Relaxed structures from a DFT study of the Σ5 (110)/(7-10)[001] asymmetric tilt grain boundary in bcc Fe

They can include metastable forms and reference structures, such as a clean host or a free molecule. Learned potentials proposed many of the starting structures, and made any amorphous part.

One form of the boundary (Fe62, net moment 167 μB), relaxed in r2SCAN:
62
Lattice="2.8665 0 0 -1.4332 10.1346 -0.005 -1.4332 -4.025 25.7704" pbc="T T T"
Fe 0 0 0
Fe 1.433 2.023 0.041
Fe 0 4.049 0.02
Fe 1.433 0.004 2.028
Fe 1.433 4.043 2.018
Fe 0 6.08 2
Fe 1.433 8.108 1.986
Fe 0 2.019 2.092
Fe 0 -0.014 4.034
Fe 0 4.043 3.993
Fe 1.433 6.073 4.027
Fe 0 8.095 4.001
Fe 1.433 2.006 4.218
Fe 1.433 3.975 5.937
Fe 1.433 0.037 6.022
Fe -1.433 8.004 6.036
Fe 0 5.96 6.086
Fe 0 2.064 6.653
Fe 0 -0.574 7.855
Fe -1.433 6.467 8.042
Fe 1.433 3.881 8.322
Fe 1.433 1.171 8.711
Fe 0 8.22 9.258
Fe 0 5.444 9.723
Fe 0 2.694 10.004
Fe 0 -0.173 10.425
Fe -1.433 7.082 10.905
Fe -1.433 4.256 11.298
Fe 1.433 1.459 11.61
Fe 1.433 -1.41 12.065
Fe 0 5.865 12.539
Fe 0 3.048 12.884
Fe 0 0.232 13.23
Fe -1.433 7.507 13.703
Fe -1.433 4.638 14.159
Fe 1.433 1.841 14.47
Fe 1.433 -0.986 14.863
Fe 0 6.27 15.343
Fe 0 3.403 15.765
Fe 0 0.653 16.045
Fe 0 -2.123 16.51
Fe -1.433 4.925 17.057
Fe -1.433 2.216 17.447
Fe 1.433 -0.37 17.726
Fe 0 6.67 17.913
Fe 0 4.032 19.115
Fe 1.433 -1.907 19.733
Fe 0 0.136 19.682
Fe -1.433 6.06 19.747
Fe -1.433 2.121 19.831
Fe -1.433 4.091 21.55
Fe -1.433 0.024 21.741
Fe 0 6.111 21.735
Fe 0 -1.998 21.767
Fe 0 2.054 21.775
Fe 0 4.077 23.676
Fe -1.433 6.093 23.741
Fe -1.433 -2.011 23.783
Fe 0 0.016 23.768
Fe -1.433 2.054 23.751
Fe 0 2.048 25.748
Fe -1.433 4.073 25.728

One form of the boundary (Fe71, net moment 190.9 μB), relaxed in r2SCAN:
71
Lattice="2.8665 0 0 -1.4332 10.1346 -0.0053 0 0.862 29.4188" pbc="T T T"
Fe 1.433 1.016 1.011
Fe 0 3.048 1.029
Fe 1.433 5.066 1.022
Fe 0 7.088 1.004
Fe 1.433 9.119 0.999
Fe 0 1.016 3.024
Fe 1.433 7.083 3.014
Fe 0 9.119 3.017
Fe 1.433 3.05 3.05
Fe 0 5.064 3.085
Fe 1.433 1.004 5.031
Fe 0 7.085 4.996
Fe 1.433 9.114 5.044
Fe 0 3.034 5.052
Fe 1.433 5.051 5.217
Fe 1.433 7.02 6.944
Fe 1.433 3.077 7.034
Fe 0 0.912 7.059
Fe 0 9.002 7.104
Fe 0 5.105 7.634
Fe 0 2.482 8.87
Fe 1.433 9.509 9.059
Fe 1.433 6.927 9.333
Fe 1.433 4.234 9.712
Fe 1.433 1.135 10.267
Fe 0 8.488 10.74
Fe 0 5.743 11.024
Fe 0 2.884 11.432
Fe 1.433 10.137 11.913
Fe 1.433 7.302 12.32
Fe 1.433 4.506 12.634
Fe 1.433 1.648 13.079
Fe 0 8.919 13.54
Fe 0 6.095 13.908
Fe 0 3.286 14.252
Fe 1.433 10.558 14.704
Fe 1.433 7.696 15.167
Fe 1.433 4.886 15.511
Fe 1.433 2.062 15.88
Fe 0 9.333 16.34
Fe 0 6.475 16.785
Fe 0 3.679 17.099
Fe 0 0.844 17.506
Fe 1.433 8.097 17.988
Fe 1.433 5.238 18.395
Fe 1.433 2.493 18.679
Fe 0 9.847 19.152
Fe 0 6.747 19.708
Fe 0 4.054 20.086
Fe 0 1.473 20.36
Fe 1.433 8.499 20.549
Fe 1.433 5.877 21.785
Fe 1.433 1.979 22.316
Fe 0 7.904 22.385
Fe 1.433 10.069 22.36
Fe 0 3.961 22.475
Fe 0 5.93 24.202
Fe 0 1.867 24.376
Fe 1.433 3.897 24.423
Fe 1.433 7.948 24.367
Fe 0 9.977 24.388
Fe 1.433 5.917 26.334
Fe 1.433 1.862 26.403
Fe 0 3.898 26.405
Fe 0 7.931 26.369
Fe 1.433 9.966 26.395
Fe 0 1.862 28.42
Fe 1.433 3.894 28.415
Fe 0 5.915 28.397
Fe 1.433 7.933 28.39
Fe 0 9.965 28.409

One form of the boundary (Fe134, net moment 360.8 μB), relaxed in r2SCAN:
134
Lattice="5.733 0 -0.0034 1.4332 10.1346 -0.0105 0.0231 0.7519 27.8667" pbc="T T T"
Fe 0 0 0
Fe 2.866 0 0
Fe 1.434 6.081 0.037
Fe 4.299 6.079 0.034
Fe 2.867 8.1 0.061
Fe 5.733 8.101 0.064
Fe 2.863 2.039 1.957
Fe 5.736 2.036 1.959
Fe 1.432 4.065 1.997
Fe 4.301 4.061 2.005
Fe 2.864 10.129 1.996
Fe 5.734 10.134 1.998
Fe 2.87 6.088 2.068
Fe 5.729 6.089 2.067
Fe 1.433 8.107 2.102
Fe 4.299 8.102 2.104
Fe 1.429 2.025 3.972
Fe 4.302 2.043 3.966
Fe 2.833 4.056 4.035
Fe 5.765 4.056 4.033
Fe 1.433 10.113 3.982
Fe 4.297 10.139 3.96
Fe 1.433 6.088 4.073
Fe 4.299 6.056 4.092
Fe 2.882 8.08 4.215
Fe 5.717 8.081 4.214
Fe 2.903 10.075 5.932
Fe 5.692 10.075 5.907
Fe 5.735 1.934 5.975
Fe 2.862 1.964 5.965
Fe 4.306 3.939 6.002
Fe 2.792 6.058 6.1
Fe 5.806 6.061 6.097
Fe 1.424 3.996 6.249
Fe 1.432 8.156 6.485
Fe 4.301 8.03 6.623
Fe 4.303 5.363 7.786
Fe 1.442 1.995 7.908
Fe 4.294 2.26 7.946
Fe 5.725 9.708 8.243
Fe 2.868 9.622 8.253
Fe 2.719 6.932 8.548
Fe 5.88 6.941 8.543
Fe 2.748 3.978 8.907
Fe 5.852 3.972 8.909
Fe 2.879 1.122 9.588
Fe 5.721 1.125 9.584
Fe 1.428 8.503 9.913
Fe 4.309 8.453 9.877
Fe 4.302 5.638 10.231
Fe 1.432 5.631 10.256
Fe 1.435 2.799 10.67
Fe 4.301 2.837 10.67
Fe 2.877 10.063 11.156
Fe 5.726 10.065 11.163
Fe 2.864 7.248 11.486
Fe 5.738 7.249 11.487
Fe 2.862 4.43 11.871
Fe 5.741 4.429 11.87
Fe 2.873 1.595 12.327
Fe 5.731 1.592 12.325
Fe 4.302 8.843 12.749
Fe 1.436 8.849 12.75
Fe 1.438 6.034 13.12
Fe 4.301 6.03 13.101
Fe 1.437 3.232 13.508
Fe 4.301 3.235 13.503
Fe 2.871 10.498 13.921
Fe 5.735 10.497 13.936
Fe 2.871 7.625 14.364
Fe 5.735 7.628 14.36
Fe 5.735 4.826 14.748
Fe 2.872 4.83 14.767
Fe 2.87 2.017 15.119
Fe 5.737 2.011 15.117
Fe 1.442 9.268 15.542
Fe 4.3 9.265 15.54
Fe 1.432 6.431 15.997
Fe 4.311 6.43 15.996
Fe 1.434 3.611 16.381
Fe 4.308 3.612 16.381
Fe 1.447 0.795 16.704
Fe 4.296 0.797 16.712
Fe 2.872 8.023 17.197
Fe 5.738 8.061 17.197
Fe 2.871 5.222 17.637
Fe 5.741 5.229 17.612
Fe 2.863 2.407 17.99
Fe 5.745 2.357 17.955
Fe 1.451 9.735 18.284
Fe 4.293 9.738 18.28
Fe 1.321 6.888 18.958
Fe 4.424 6.882 18.961
Fe 1.292 3.919 19.325
Fe 4.454 3.928 19.319
Fe 1.448 1.152 19.624
Fe 4.305 1.238 19.615
Fe 2.879 8.6 19.921
Fe 5.73 8.865 19.959
Fe 2.869 5.497 20.081
Fe 2.872 2.83 21.244
Fe 5.741 2.704 21.383
Fe 5.748 6.864 21.619
Fe 1.367 4.799 21.77
Fe 4.381 4.802 21.768
Fe 4.27 0.785 21.935
Fe 2.867 6.921 21.866
Fe 1.438 8.926 21.892
Fe 4.31 8.896 21.903
Fe 1.48 0.785 21.96
Fe 1.456 2.779 23.654
Fe 4.291 2.78 23.652
Fe 2.874 4.804 23.776
Fe 5.739 4.772 23.795
Fe 1.407 6.804 23.834
Fe 4.34 6.804 23.833
Fe 2.875 0.721 23.907
Fe 5.739 0.747 23.885
Fe 2.87 8.817 23.901
Fe 5.743 8.835 23.895
Fe 2.873 2.758 25.763
Fe 5.74 2.753 25.765
Fe 1.443 4.771 25.8
Fe 4.303 4.772 25.799
Fe 1.438 0.726 25.87
Fe 4.308 0.731 25.872
Fe 2.872 6.799 25.863
Fe 5.741 6.795 25.87
Fe 1.437 8.824 25.908
Fe 4.31 8.821 25.91
Fe 1.44 2.759 27.804
Fe 4.306 2.76 27.806
Fe 2.874 4.781 27.833
Fe 5.739 4.779 27.83
